Calculated properties

r²SCAN+U predicts that MnCrO3 (#2) has a calculated min. direct gap of 1.44 eV.
r²SCAN+U gives NiFeOF3 (#113) an E_form of -2.17 eV/atom.
r²SCAN+rVV10 gives K2Hg3Ge2Te8 (C2) a bulk modulus K of 17 GPa.
r²SCAN predicts that PdTl (Pmmm) (no spin) has a mean atomic volume of 21.8 A^3/atom.